At the r²SCAN level, AlBBaO4 (P63, No. 173) shows a shear modulus G of 64.6 GPa and a Young's modulus of elasticity of 164 GPa.

At the r2SCAN+rVV10 level, AsP2RbZn4 (P4/mmm, No. 123) shows a ΔEf of -0.38 eV atom⁻¹.